## A15 Mo3Sn [Pm-3n]
HSE12 results
average volume per atom: 16.2 Å³/atom